DFT results

We ran r2SCAN ΔSCF on r2SCAN+rVV10 geometries on a surface Si atom (bonded to H, 4 Ni and Si; 0.1 Å above the adsorbate-free surface's top heavy atom) beside reacted GeH4 (split into GeH3 (on Ni and Si) and H (on Si)) on NiSi(010) (clean surface, Pnma indexing, b = shortest axis) (coverage 0.89 × 10¹⁴ cm⁻²) (remark: its lab check passed, but had no case like this; the thin slab distorts; the surface is metastable, as it has a lower form; other products may be lower) and found that its E_B(Si 2p3/2) (E_F = 0, calibrated to one experimental line) is 99.17 eV, its Si 2p3/2 core-level shift with respect to the substrate line is -0.40 eV, its initial-state part of BE(Si 2p3/2) − BE(substrate Si 2p3/2) is -0.48 eV and its Si 2p3/2 final-state shift vs. the substrate line is 0.08 eV.

When the reaction PH3(g) → PH2* + H* (dissociative adsorption) at two neighbouring rebonded atoms at a step's foot (bare Si and bare Si) on Si(001)-(2×1):H surface with SB steps of the rebonded type, bare only at the reaction site (in-plane supercell area 4.73 nm²) is calculated with r2SCAN+rVV10, the ΔZPE‡ (transition state minus adsorbed state) is -0.07 eV, the zero-point vibrational energy (ZPVE) correction to the TS energy, relative to the separated reactants is 0.01 eV, the zero-point energy correction to the adsorption energy before reaction is 0.08 eV and the ZPE correction to the reaction energy, separated reactants → product is 0.06 eV.

We ran HSE06 on r2SCAN geometries on an In atom (bonded to 4 O; 3.73 Å from the defect) at an O vacancy holding one H (charge -1; as H on metal; the missing O was bonded to 2 In and 1 Zn; nearest metals In at 1.6 Å, In at 1.8 Å, Zn at 2.2 Å, Zn at 2.6 Å and In at 3.4 Å) in amorphous InGaZnO4 of low density (5.24 g/cm³) (remark: such values missed their lab check, which had only other elements; a learned potential made the glass; metals trap two of the electrons, and in HSE06 such forms are almost never as stable as charge +1) and found that its indium-115 quadrupolar coupling C_Q is 282 MHz.

When CH3CH(CH3)CH(CH3)CH3(ads) on Ru(10-11) is calculated with detailed balance with unit sticking on rev-vdW-DF2 (remark: this method missed its lab check on binding energies), the log10 of the desorption rate constant in s⁻¹ at 200 °C is 8.0, the log10 of the desorption rate constant in s⁻¹ at 300 °C is 9.4 and the log10 of the desorption rate constant in s⁻¹ at 400 °C is 10.3.

When the 18 Ga atoms in amorphous InGaO_x (In/Ga = 3/1) (sample 3, generated by quenching, no defect introduced) is calculated with r2SCAN (remark: such values missed their lab check; a learned potential made the glass), the mean abs(C_Q) of Ga-71 over all sites is 17.0 MHz, the average absolute nuclear quadrupole coupling constant (C_Q) of ⁷¹Ga for the 15 sites with 4-fold oxygen coordination is 17.7 MHz and the average absolute nuclear quadrupole coupling constant (C_Q) of ⁷¹Ga for the 3 sites with 5-fold oxygen coordination is 13.9 MHz.

When B2* → 2 B* on Ir(111) is calculated with RPBE//rev-vdW-DF2 (remark: not checked against measurements), the reaction energy with each species adsorbed separately is -0.06 eV.

When a two-dimensional SnTe monolayer with the SnS-type lattice (under +4% biaxial strain, relaxed from a polar initial structure) is calculated with PBEsol (remark: not checked against measurements), the valence band edge referenced to the upper vacuum level is -4.518 eV and the E_CBM w.r.t. the vacuum above the top surface is -3.650 eV.

We ran r2SCAN on an O atom (bonded to 2 In and 1 Ga; 2.48 Å from the defect) at interstitial H (charge +1; as a hydroxyl; nearest metals Ga at 2.5 Å, Ga at 2.6 Å, In at 2.7 Å, In at 2.8 Å and In at 2.9 Å) in amorphous InGaO_x (In/Ga = 2/1) (remark: not checked against measurements; a learned potential made the glass; without the cell's charged background, about 0.2 eV higher per unit of positive charge; with the core hole its sign may differ) and found that its ΔE_B(O 1s, initial state) with respect to the pristine-film O average is -0.08 eV and its initial-state oxygen 1s core-electron binding energy minus that of the same atom without the defect is -0.18 eV.

We ran ωB97M(2)//PBE0-D3(BJ) on the gas-phase reaction Ir(Me-amd)3 + H2O → Ir(OH)(Me-amd)2 + HMe-amd (Me-amd: N,N'-dimethylacetamidinato) (remark: not checked against measurements; the saddle lies below the separated products; the barrier from the reactants' complex may be much higher) and found that its enthalpy of activation, ΔH‡, at T = 298 K for a single step, with separated reactants as the zero of enthalpy is 57.2 kJ/mol.

We ran r2SCAN with half a core hole on an O atom (neighbours In at 2.05 Å (which has 4 O), Zn at 2.12 Å (4 O), Zn at 2.14 Å (5 O), Zn at 2.19 Å (5 O); 2.74 Å from the defect) at an O vacancy (charge 0; the missing O was bonded to 1 In and 3 Zn; nearest metals In at 1.7 Å, Zn at 1.8 Å, Zn at 1.9 Å, Zn at 2.3 Å and Zn at 3.4 Å) in amorphous InZnO_x (In/Zn = 1/3) (remark: such values missed their lab check; a learned potential made the glass) and found that its O K-edge onset energy relative to that of the same atom in the defect-free cell is -0.35 eV and its centre-of-gravity shift of the O K-edge absorption spectrum with respect to the same atom in the defect-free cell is -0.27 eV.

We ran ωB97M-V/SMD//B3LYP-D4 on the first intermediate in the aqueous cleavage of the Si-Si bond of Si(OH)F2-SiH3 (a cluster model of silicon) by HF2⁻ (3 further explicit waters, etchant at 1 mol/L, associative path; at this point: adduct) and found that its Si(central)–Si(leaving) Wiberg index is 0.88, its q_IAO(central Si) is 1.65 e and its IAO atomic charge on the departing Si atom is 0.26 e.

We ran PBE0-D3(BJ)/SMD//B3LYP-D4 on the aqueous cleavage of the Si-H bond of Si-H on the dimer of a nine-atom cage cut from Si(100) and capped with H (a cluster model of silicon) by F⁻ (plus 3 explicit H2O, etchant conc. 1 M, proceeding associatively) (remark: this method missed its lab check) and found that its ΔG(separated reactants → product complex) at 25 °C is 6.8 kJ/mol.